Relaxed structures from a DFT study of Si on Ga's site near the interface of amorphous Al2O3 on amorphous InGaZnO4

They can include metastable forms and reference structures, such as a clean host or a free molecule. Learned potentials proposed many of the starting structures, and made any amorphous part.

A periodic cell (Al52Ga19In20O158SiZn20, charge +3), relaxed in r2SCAN:
270
Lattice="11 0 0 0 11 0 0 0 25.6374" pbc="T T T"
Si 8.337 3.792 0.136
O 7.562 9.347 0.204
O 0.286 9.858 0.253
In 2.6 3.896 0.518
Zn 3.5 0.489 0.702
O 5.721 7.139 0.72
Zn 6.613 10.782 0.916
O 8.89 5.226 0.979
In 9.412 9.029 1.05
Ga 5.688 5.253 1.133
In 10.944 6.081 1.111
In 3.58 7.465 1.119
O 1.395 7.651 1.13
O 5.755 3.189 1.178
O 8.947 2.858 1.413
O 3.832 5.339 1.371
Zn 10.928 2.845 1.607
O 3.319 9.763 1.631
O 0.202 0.937 1.715
O 3.01 2.139 1.671
Zn 1.445 9.545 1.863
O 0.833 4.429 2.179
O 5.639 0.242 2.466
O 9.62 7.425 2.495
O 8.699 10.493 2.479
Ga 5.762 2.091 2.581
O 6.383 5.498 2.909
Zn 8.405 5.75 2.879
Ga 10.277 0.21 3.111
O 4.28 7.653 3.137
Zn 8.824 2.845 3.417
Ga 2.803 1.983 3.48
O 0.333 9.655 3.48
In 4.19 9.831 3.576
O 7.181 2.006 3.737
O 1.039 6.675 3.707
O 4.569 2.649 3.916
Zn 4.94 4.67 3.995
Ga 1.282 4.834 3.971
Ga 10.683 7.889 3.96
O 2.821 0.326 4.216
O 9.306 4.519 4.179
In 7.329 10.885 4.192
Zn 2.849 7.067 4.311
In 6.023 7.296 4.329
O 1.57 2.979 4.361
O 10.033 1.446 4.45
O 5.975 9.358 4.528
O 3.16 5.139 4.59
O 7.908 6.872 5.046
Zn 1.502 10.118 5.05
O 2.894 8.793 5.154
O 8.743 10.053 5.51
Ga 5.618 2.404 5.555
O 6.137 4.199 5.562
Zn 0.095 2.92 5.669
O 10.615 8.092 5.757
O 6.538 0.904 5.949
O 0.793 4.896 5.905
In 8.313 4.954 5.944
O 5 6.786 6.142
In 2.732 4.07 6.434
In 9.722 0.561 6.497
O 4.06 2.333 6.62
In 8.641 8.224 6.616
O 0.78 10.747 6.743
Zn 0.273 6.534 6.755
O 9.654 2.658 6.999
In 3.845 8.277 6.958
Zn 2.667 0.907 7.103
O 1.439 2.535 7.209
Zn 5.648 5.36 7.344
O 4.104 10.374 7.33
O 9.391 6.272 7.398
O 1.701 7.688 7.629
In 6.309 10.808 7.672
O 7.411 4.442 7.78
O 6.996 8.798 7.798
Ga 0.767 9.3 7.922
O 8.387 0.418 8.149
O 3.983 4.515 8.075
In 8.04 2.546 8.524
O 6.029 1.878 8.646
Ga 4.352 2.685 8.577
O 10.064 9.044 8.631
In 0.189 3.07 8.816
Zn 8.505 5.52 9.027
O 3.274 1.149 9.112
O 4.15 8.302 9.079
O 5.906 6.104 9.228
Ga 3.829 10.21 9.248
O 1.905 9.761 9.371
O 10.89 1.131 9.535
Zn 2.215 7.617 9.596
O 9.38 3.811 9.661
In 6.29 8.15 9.663
O 5.66 10.375 9.809
O 1.626 3.927 10.046
In 9.314 10.919 9.999
Zn 1.592 0.536 10.1
Ga 4.621 5.266 10.236
O 8.289 7.065 10.23
Ga 9.952 7.92 10.163
O 4.484 3.406 10.391
O 0.46 6.945 10.378
Zn 6.074 1.248 10.547
O 8.024 1.503 10.589
O 3.164 6.392 10.752
Ga 2.835 3.028 11.199
O 9.731 9.38 11.329
In 1.165 5.38 11.616
O 2.143 1.423 11.677
In 9.152 2.812 11.75
O 3.419 9.347 11.783
O 5.421 5.877 11.946
Ga 4.236 7.499 11.937
Zn 7.531 6.308 11.978
O 5.929 8.432 11.952
O 5.204 1.209 12.228
O 10.888 3.738 12.291
O 8.15 4.571 12.406
Zn 5.024 10.307 12.395
O 2.819 4.269 12.554
O 10.122 1.072 12.761
Ga 0.942 1.249 13.038
Ga 9.819 8.966 13.146
O 8.337 7.749 13.238
Ga 2.319 9.111 13.283
Zn 4.373 4.923 13.403
O 0.575 8.296 13.407
O 3.293 7.342 13.48
Ga 5.947 2.042 13.645
O 0.576 5.654 13.647
O 7.805 2.206 13.724
Ga 6.731 8.445 13.782
O 1.593 10.758 13.862
O 5.896 3.862 13.958
O 6.28 10.2 14.042
Al 0.08 4.034 14.108
Al 7.776 4.079 14.07
O 1.026 2.538 14.3
Al 0.676 7.027 14.665
O 9.529 9.945 14.656
In 9.316 1.067 14.786
O 9.445 3.807 14.853
O 7.497 5.599 15.04
O 3.191 9.255 15.051
O 5.763 7.623 15.22
O 5.343 1.476 15.335
O 4.164 5.712 15.32
Al 3.697 7.531 15.304
Al 2.029 10.47 15.588
Al 6.2 10.949 15.646
O 2.027 6.803 15.733
O 10.265 7.273 15.67
O 3.107 3.428 15.809
Al 5.857 5.73 15.827
O 0.697 4.288 16.032
Al 8.688 6.524 16.033
Al 1.454 2.541 16.061
Al 2.487 5.074 16.073
O 7.829 0.358 16.21
Al 9.886 9.012 16.174
O 2.307 1.022 16.28
O 0.577 9.688 16.314
Al 4.633 2.784 16.381
O 8.209 8.26 16.352
O 10.575 1.89 16.453
Al 9.843 3.585 16.665
O 5.79 4.118 16.732
O 5.578 9.776 16.794
Al 6.547 8.239 16.935
O 8.972 5.175 17.193
O 8.111 2.842 17.26
O 4.008 7.689 17.295
O 6.666 6.405 17.377
Al 7.303 4.362 17.613
O 2.822 10.21 17.7
Al 7.919 1.179 17.771
O 4.355 1.971 17.906
O 2.539 5.221 17.854
Al 4.26 9.329 17.87
O 1.585 2.591 18.042
Al 1.088 9.627 18.009
Al 2.704 1.086 18.122
Al 2.776 6.89 18.321
O 10.187 9.132 18.377
O 10.377 3.54 18.48
O 1.417 7.986 18.506
Al 10.928 1.791 18.612
O 6.52 0.559 18.67
O 9.356 0.822 18.728
Al 1.199 4.298 18.67
O 6.76 8.523 18.726
O 0.919 0.203 18.809
O 0.182 5.779 18.937
Al 7.237 6.811 19.146
Al 9.486 5.083 19.154
Al 10.737 7.499 19.154
O 7.505 4.8 19.322
O 8.994 6.888 19.277
Al 5.166 1.565 19.456
Al 9.515 10.295 19.598
O 4.598 9.388 19.671
Al 6.424 10.003 19.804
O 3.417 0.948 19.881
O 3.494 6.734 19.938
O 0.459 1.893 20.41
O 6.027 2.877 20.434
O 1.868 4.203 20.392
O 6.017 6.436 20.406
O 8.047 10.157 20.507
Al 1.005 0.191 20.694
Al 6.241 4.677 20.817
Al 4.869 7.785 20.759
O 5.655 0.419 20.931
O 9.796 4.775 20.881
O 0.152 7.64 20.886
O 2.161 9.796 20.874
Al 2.96 5.457 21.048
O 10.496 10.319 21.027
Al 3.821 10.56 20.95
Al 1.205 2.974 21.518
O 6.199 8.841 21.514
Al 10.989 5.982 21.609
O 4.4 4.603 21.69
Al 6.622 1.786 21.774
Al 1.725 8.207 21.759
O 3.627 8.132 22.049
O 1.743 6.256 22.067
Al 7.649 9.596 22.132
O 8.316 2.302 22.312
O 7.304 4.787 22.324
Al 9.092 4.116 22.422
O 1 0.462 22.52
O 2.626 2.508 22.574
O 0.064 3.653 22.659
Al 10.644 10.208 22.834
O 3.897 10.964 22.778
Al 4.14 3.362 22.935
O 9.89 6.029 22.978
O 9.109 9.055 22.967
O 7.129 0.091 23.142
O 5.597 2.339 23.133
Al 2.456 0.856 23.323
O 0.806 8.834 23.269
Al 6.705 5.681 23.73
O 5.168 6.436 23.738
Al 9.337 7.458 23.75
Al 4.183 7.85 23.671
Al 5.387 10.813 23.748
Al 8.446 1.315 23.81
O 9.952 0.429 24.178
O 7.667 7.105 24.198
O 5.378 9.103 24.263
Al 0.095 3.878 24.372
O 9.295 3.893 24.406
O 4.107 3.455 24.708
O 2.859 7.987 24.789
O 2.124 0.498 24.978
Al 1.077 8.354 25.012
O 7.57 2.214 25.095
Al 5.727 2.582 25.058
O 6.847 4.603 25.213
O 1.068 5.078 25.187
O 10.299 7.614 25.233
Al 6.544 8.082 25.154
O 5.277 0.743 25.291
O 0.534 2.507 25.357
Al 0.386 0.686 25.497

A periodic cell (Al52Ga19In20O158SiZn20, net moment 1 μB), relaxed in r2SCAN:
270
Lattice="11 0 0 0 11 0 0 0 25.6374" pbc="T T T"
Si 8.355 3.811 0.15
O 7.588 9.377 0.172
O 0.303 9.868 0.227
In 2.589 3.895 0.517
Zn 3.541 0.484 0.712
O 5.717 7.146 0.68
O 8.894 5.258 0.947
Zn 6.721 10.847 0.947
In 9.43 9.034 1.047
Ga 5.686 5.257 1.122
In 10.938 6.082 1.106
In 3.578 7.475 1.114
O 1.389 7.654 1.106
O 5.742 3.195 1.164
O 3.829 5.353 1.325
O 8.943 2.842 1.395
Zn 10.906 2.849 1.614
O 3.312 9.744 1.602
O 0.204 0.938 1.705
O 3.014 2.14 1.657
Zn 1.442 9.548 1.863
O 0.857 4.427 2.146
O 5.584 0.25 2.4
O 8.678 10.518 2.434
O 9.623 7.431 2.481
Ga 5.738 2.09 2.568
O 6.388 5.505 2.877
Zn 8.409 5.746 2.866
Ga 10.264 0.219 3.101
O 4.284 7.652 3.122
Zn 8.811 2.856 3.409
Ga 2.793 1.982 3.469
O 0.314 9.656 3.459
In 4.186 9.829 3.557
O 7.183 1.972 3.681
O 1.051 6.68 3.667
O 4.558 2.638 3.908
Zn 4.966 4.67 4.006
Ga 1.289 4.837 3.95
Ga 10.685 7.879 3.956
O 2.789 0.308 4.163
O 9.314 4.524 4.168
In 7.345 10.893 4.21
O 1.545 2.975 4.327
Zn 2.861 7.062 4.319
In 6.032 7.301 4.328
O 10.015 1.449 4.434
O 5.985 9.369 4.481
O 3.167 5.13 4.557
O 7.923 6.879 5.032
Zn 1.49 10.105 5.05
O 2.9 8.796 5.146
O 6.171 4.178 5.511
O 8.764 10.054 5.505
Ga 5.615 2.412 5.559
Zn 0.079 2.946 5.657
O 10.643 8.1 5.746
O 6.544 0.912 5.944
O 0.802 4.911 5.875
In 8.297 4.949 5.946
O 4.998 6.792 6.124
In 2.734 4.078 6.422
In 9.738 0.568 6.507
O 4.053 2.329 6.603
In 8.659 8.222 6.62
Zn 0.279 6.537 6.765
O 0.797 10.748 6.75
O 9.646 2.671 6.984
In 3.854 8.288 6.962
Zn 2.663 0.917 7.106
O 1.43 2.544 7.185
O 4.114 10.393 7.323
Zn 5.64 5.397 7.383
O 9.402 6.286 7.394
O 1.713 7.687 7.641
In 6.316 10.831 7.688
O 7.401 4.455 7.785
O 7.004 8.819 7.796
Ga 0.784 9.303 7.941
O 3.978 4.517 8.043
O 8.393 0.435 8.158
In 8.044 2.577 8.517
O 6.027 1.894 8.634
Ga 4.355 2.716 8.569
O 10.082 9.049 8.65
In 0.209 3.088 8.814
Zn 8.505 5.542 9.025
O 3.277 1.18 9.108
O 4.171 8.327 9.071
Ga 3.839 10.224 9.241
O 5.923 6.12 9.272
O 1.923 9.779 9.38
O 10.889 1.152 9.55
Zn 2.239 7.6 9.605
O 9.404 3.834 9.653
In 6.298 8.159 9.663
O 5.653 10.411 9.845
O 1.673 3.929 10.02
In 9.308 10.94 10.02
Zn 1.597 0.556 10.096
O 8.306 7.081 10.249
Ga 9.973 7.922 10.181
Ga 4.689 5.29 10.332
O 4.521 3.424 10.395
O 0.481 6.948 10.422
Zn 6.073 1.305 10.553
O 8.025 1.545 10.595
O 3.2 6.403 10.779
Ga 2.86 3.035 11.2
O 9.753 9.39 11.348
In 1.198 5.348 11.625
O 2.167 1.422 11.681
In 9.189 2.872 11.714
O 3.415 9.352 11.801
O 5.444 5.924 12.017
Zn 7.54 6.293 11.976
Ga 4.243 7.507 11.97
O 5.924 8.479 11.978
O 5.206 1.232 12.247
O 10.965 3.679 12.277
Zn 5.045 10.327 12.343
O 8.137 4.554 12.42
O 2.823 4.241 12.566
O 10.105 1.073 12.758
Ga 0.925 1.297 13.008
Ga 9.818 8.971 13.157
O 8.342 7.752 13.265
Ga 2.313 9.122 13.286
Zn 4.361 4.901 13.422
O 0.572 8.298 13.439
O 3.276 7.364 13.508
Ga 5.937 2.05 13.678
O 0.583 5.634 13.677
O 7.788 2.196 13.776
Ga 6.723 8.452 13.771
O 1.568 10.777 13.84
O 5.88 3.856 14.038
Al 0.077 4.002 14.062
Al 7.767 4.064 14.069
O 6.294 10.208 14.058
O 0.982 2.503 14.354
Al 0.68 7.015 14.676
O 9.534 9.953 14.672
In 9.328 1.082 14.781
O 9.459 3.797 14.86
O 7.504 5.586 15.058
O 3.165 9.271 15.082
O 5.762 7.62 15.226
O 4.149 5.72 15.349
Al 3.681 7.54 15.315
O 5.336 1.461 15.37
Al 1.99 10.493 15.552
O 10.269 7.277 15.686
Al 6.216 10.948 15.654
O 3.102 3.421 15.827
Al 5.852 5.708 15.814
O 2.016 6.805 15.768
Al 8.692 6.525 16.031
Al 1.448 2.535 16.085
O 0.7 4.279 16.101
Al 2.486 5.07 16.087
O 7.843 0.354 16.228
Al 9.884 9.017 16.181
O 2.297 1.01 16.303
O 0.573 9.703 16.327
Al 4.637 2.788 16.389
O 8.209 8.256 16.366
O 10.57 1.883 16.517
Al 9.862 3.595 16.668
O 5.776 4.123 16.772
O 5.583 9.776 16.799
Al 6.538 8.228 16.925
O 8.976 5.181 17.199
O 8.107 2.851 17.271
O 4.008 7.701 17.305
O 6.662 6.401 17.38
Al 7.306 4.374 17.614
Al 7.922 1.188 17.775
O 2.831 10.224 17.766
O 4.352 1.975 17.919
O 2.557 5.221 17.87
Al 4.265 9.338 17.874
Al 1.099 9.638 18.015
Al 2.706 1.089 18.136
O 1.592 2.589 18.063
Al 2.77 6.897 18.315
O 10.184 9.139 18.384
O 10.375 3.548 18.496
O 1.415 7.996 18.509
Al 10.917 1.796 18.597
O 6.519 0.56 18.671
Al 1.187 4.308 18.65
O 6.751 8.521 18.722
O 0.898 0.204 18.822
O 9.342 0.834 18.755
O 0.181 5.793 18.916
Al 7.239 6.813 19.141
Al 9.495 5.093 19.158
Al 10.734 7.504 19.158
O 7.507 4.805 19.327
O 8.989 6.895 19.28
Al 5.168 1.566 19.46
Al 9.523 10.303 19.604
O 4.604 9.393 19.679
Al 6.426 10.002 19.8
O 3.419 0.959 19.901
O 3.49 6.747 19.936
O 0.455 1.899 20.413
O 6.037 2.876 20.428
O 1.859 4.214 20.383
O 6.013 6.438 20.399
O 8.049 10.148 20.501
Al 0.999 0.203 20.7
Al 6.245 4.68 20.811
Al 4.87 7.787 20.757
O 5.662 0.419 20.93
O 9.809 4.779 20.881
O 0.145 7.655 20.886
O 2.154 9.803 20.87
Al 2.952 5.463 21.035
O 10.488 10.343 21.042
Al 3.816 10.557 20.954
Al 1.2 2.988 21.508
O 6.207 8.837 21.511
Al 10.986 6 21.601
O 4.394 4.597 21.659
Al 6.627 1.787 21.773
Al 1.718 8.208 21.75
O 3.628 8.149 22.042
O 1.746 6.26 22.064
Al 7.652 9.598 22.129
O 8.32 2.306 22.301
O 7.307 4.794 22.317
Al 9.102 4.13 22.418
O 1.013 0.464 22.526
O 2.627 2.518 22.56
O 0.064 3.646 22.662
Al 10.649 10.216 22.842
O 3.904 10.97 22.775
Al 4.14 3.374 22.925
O 9.888 6.032 22.977
O 9.11 9.057 22.964
O 7.131 0.097 23.127
O 5.599 2.359 23.114
Al 2.468 0.871 23.326
O 0.811 8.841 23.261
Al 6.7 5.682 23.727
O 5.15 6.406 23.679
Al 9.332 7.46 23.748
Al 4.189 7.837 23.661
Al 8.45 1.329 23.807
Al 5.393 10.809 23.752
O 9.956 0.439 24.168
O 7.653 7.118 24.181
O 5.386 9.094 24.241
Al 0.093 3.88 24.371
O 9.293 3.881 24.397
O 4.101 3.456 24.693
O 2.862 7.984 24.769
O 2.147 0.518 24.98
Al 5.73 2.587 25.049
Al 1.082 8.355 25.003
O 7.558 2.203 25.082
O 6.848 4.601 25.199
O 1.064 5.088 25.166
O 10.301 7.627 25.217
Al 6.561 8.113 25.16
O 5.286 0.749 25.271
O 0.541 2.514 25.354
Al 0.407 0.696 25.501

A periodic cell (Al52Ga19In20O158SiZn20, charge +3), relaxed in r2SCAN:
270
Lattice="11 0 0 0 11 0 0 0 25.6374" pbc="T T T"
O 7.554 9.331 0.217
O 0.261 9.803 0.224
In 2.691 3.992 0.509
Zn 3.46 0.493 0.741
O 5.78 7.14 0.712
Zn 6.422 10.6 0.927
O 5.737 3.153 1.094
In 3.631 7.516 1.095
O 1.431 7.632 1.102
In 9.414 8.948 1.063
Ga 5.738 5.288 1.178
In 0.074 6.05 1.206
O 8.761 3.693 1.3
O 9.017 5.163 1.349
O 3.889 5.393 1.36
O 3.312 9.713 1.591
O 0.1 0.823 1.726
O 2.8 2.179 1.68
Zn 0.52 2.637 1.765
Zn 1.441 9.53 1.827
O 0.942 4.398 2.221
O 5.355 0.305 2.26
Ga 5.9 2.049 2.518
O 9.734 7.361 2.508
O 8.842 10.225 2.66
O 6.444 5.473 2.923
O 4.363 7.654 3.116
Ga 10.347 0.111 3.232
Zn 8.468 5.822 3.213
O 7.496 1.665 3.286
Ga 2.953 1.983 3.528
O 0.479 9.602 3.521
In 4.255 9.818 3.541
O 1.166 6.633 3.664
Zn 8.868 2.753 3.822
O 4.733 2.593 3.876
Ga 1.385 4.799 4.015
Ga 10.816 7.848 3.964
Zn 5.081 4.637 4.099
O 2.901 0.3 4.179
O 9.405 4.435 4.327
Zn 2.968 7.029 4.323
In 6.093 7.306 4.339
In 7.58 10.795 4.349
O 1.64 2.926 4.357
O 6.114 9.372 4.365
O 10.126 1.354 4.556
O 3.266 5.086 4.601
O 7.991 6.81 5.022
Zn 1.632 10.082 5.071
O 3.035 8.763 5.162
O 6.366 4.021 5.467
Ga 5.622 2.352 5.645
Zn 0.143 2.809 5.691
O 10.698 8.008 5.744
O 8.887 10.095 5.804
O 6.642 0.898 5.916
O 0.85 4.853 5.895
In 8.353 4.899 6.075
O 5.099 6.739 6.132
In 2.751 4.043 6.459
O 4.043 2.286 6.577
In 8.779 8.19 6.738
Zn 0.339 6.476 6.787
O 0.955 10.674 6.777
In 9.912 0.476 6.976
In 3.969 8.254 6.985
Zn 2.716 0.851 7.126
O 9.658 2.627 7.056
O 1.455 2.498 7.215
O 4.217 10.357 7.341
O 9.457 6.211 7.43
Zn 5.672 5.441 7.504
O 1.835 7.586 7.611
In 6.408 10.799 7.716
O 7.004 8.744 7.776
O 7.388 4.463 7.871
Ga 0.897 9.184 7.913
O 4.026 4.48 8.024
O 8.376 0.396 8.428
O 10.168 8.895 8.484
O 6.016 1.873 8.582
In 8.025 2.574 8.579
Ga 4.357 2.697 8.586
In 0.221 3.09 8.825
O 3.31 1.142 9.095
Zn 8.523 5.547 9.099
O 4.222 8.284 9.087
O 10.875 1.019 9.245
Ga 3.888 10.177 9.264
O 5.946 6.111 9.366
O 1.973 9.725 9.363
Zn 2.286 7.535 9.601
O 9.439 3.847 9.671
In 6.339 8.169 9.7
O 5.695 10.395 9.856
Zn 1.584 0.53 9.975
O 1.671 3.951 10.007
Ga 10.005 7.962 10.122
O 8.329 7.122 10.242
In 9.341 0.217 10.441
O 4.515 3.402 10.408
Ga 4.723 5.267 10.428
O 0.494 6.953 10.392
Zn 6.001 1.317 10.545
O 7.904 1.757 10.657
O 3.21 6.366 10.807
Ga 2.836 3.039 11.197
O 9.746 9.387 11.308
O 2.086 1.425 11.564
In 1.191 5.368 11.638
In 9.132 3.048 11.742
O 3.438 9.348 11.771
Zn 7.517 6.403 12.01
Ga 4.246 7.501 11.992
O 5.943 8.454 11.99
O 5.426 5.916 12.091
O 5.171 1.223 12.252
O 10.984 3.655 12.293
O 10.06 1.026 12.388
Zn 5.032 10.32 12.382
O 8.119 4.68 12.464
O 2.782 4.202 12.595
Ga 0.846 1.291 12.884
Ga 9.81 8.991 13.135
Ga 2.287 9.128 13.233
O 8.335 7.8 13.288
O 0.544 8.312 13.401
Zn 4.325 4.865 13.462
O 3.222 7.378 13.489
O 0.502 5.658 13.642
Ga 5.958 2.031 13.66
O 7.828 2.217 13.72
O 1.518 10.79 13.738
Ga 6.713 8.479 13.813
O 5.875 3.83 14.019
Al 0.04 4.016 14.091
Al 7.719 4.114 14.084
O 6.276 10.235 14.062
O 0.697 2.341 14.357
Al 0.631 7.038 14.648
O 9.525 10.044 14.615
In 9.331 1.15 14.798
O 9.396 3.828 14.863
O 3.106 9.3 15.04
O 7.448 5.625 15.07
O 5.711 7.649 15.227
O 4.102 5.735 15.331
Al 3.617 7.565 15.298
O 5.332 1.486 15.354
Al 1.921 10.528 15.463
O 1.964 6.811 15.737
O 10.227 7.337 15.66
Al 6.195 10.975 15.665
O 3.044 3.416 15.753
Al 5.796 5.767 15.825
O 0.667 4.271 15.957
Al 2.432 5.071 16.046
Al 8.657 6.574 16.007
Al 1.383 2.523 16.054
O 7.828 0.394 16.224
Al 9.834 9.082 16.153
O 2.249 1.013 16.261
Al 4.596 2.814 16.348
O 8.155 8.313 16.311
O 0.525 9.756 16.28
O 10.508 1.912 16.56
Al 9.803 3.629 16.662
O 5.719 4.165 16.756
O 5.543 9.804 16.797
Al 6.503 8.266 16.923
O 8.966 5.239 17.189
O 8.069 2.909 17.26
O 3.946 7.723 17.273
O 6.632 6.436 17.378
Al 7.257 4.434 17.583
Al 7.882 1.242 17.768
O 2.445 5.235 17.832
O 2.789 10.252 17.773
O 4.304 2.003 17.88
Al 4.213 9.357 17.854
O 1.557 2.608 18.029
Al 1.058 9.676 17.965
Al 2.668 1.108 18.102
Al 2.703 6.912 18.274
O 10.118 9.186 18.331
O 1.339 8.01 18.431
O 10.383 3.62 18.453
Al 10.875 1.824 18.575
O 6.476 0.602 18.658
Al 1.175 4.298 18.717
O 6.721 8.55 18.715
O 0.837 0.224 18.798
O 9.283 0.897 18.771
Al 9.454 5.107 19.14
Al 7.211 6.847 19.133
Al 10.688 7.575 19.136
O 0.2 5.822 19.17
O 7.472 4.838 19.302
O 8.97 6.911 19.264
Al 5.113 1.6 19.425
Al 9.474 10.344 19.574
O 4.572 9.418 19.664
Al 6.384 10.046 19.773
O 3.385 0.987 19.876
O 3.463 6.752 19.88
O 0.423 1.922 20.392
O 5.975 2.914 20.403
O 1.886 4.167 20.404
O 5.987 6.467 20.393
O 8.004 10.138 20.478
Al 0.949 0.22 20.673
Al 4.825 7.808 20.721
Al 6.222 4.707 20.765
O 9.77 4.692 20.83
O 2.111 9.82 20.847
O 5.63 0.451 20.928
O 0.079 7.782 20.857
Al 3.762 10.58 20.919
Al 2.928 5.483 21.006
O 10.428 10.386 21.018
Al 10.943 6.042 21.372
Al 1.16 2.975 21.526
O 6.142 8.844 21.536
Al 6.58 1.832 21.723
O 4.369 4.639 21.677
Al 1.67 8.216 21.712
O 1.675 6.288 21.955
O 3.581 8.129 22.015
Al 7.633 9.547 22.09
O 8.265 2.276 22.306
O 7.286 4.786 22.271
Al 9.117 4.16 22.372
O 0.969 0.448 22.519
O 2.593 2.499 22.573
O 10.999 3.552 22.702
O 9.898 6.043 22.826
Al 10.621 10.17 22.793
O 3.845 10.948 22.758
Al 4.099 3.372 22.879
O 9.095 9.021 22.93
O 7.103 0.016 23.139
O 5.573 2.361 23.114
Al 2.414 0.851 23.329
O 0.779 8.814 23.26
Al 6.686 5.728 23.626
Al 4.153 7.856 23.628
Al 8.413 1.183 23.705
O 5.158 6.463 23.721
Al 9.38 7.425 23.691
Al 5.353 10.756 23.677
O 9.902 0.344 24.142
O 7.689 7.097 24.151
O 9.216 4.05 24.325
O 5.351 9.083 24.273
Al 0.028 3.814 24.406
O 4.059 3.446 24.663
O 2.845 7.96 24.759
O 2.057 0.579 25.005
O 7.578 2.142 25.05
Al 5.574 2.481 25.012
Al 1.062 8.309 24.986
O 6.825 4.671 25.14
Al 6.557 8.061 25.106
O 5.207 0.702 25.206
O 1.056 4.98 25.21
O 10.293 7.518 25.229
O 0.203 2.432 25.43
Si 8.101 3.664 25.416
Al 0.278 0.629 25.47
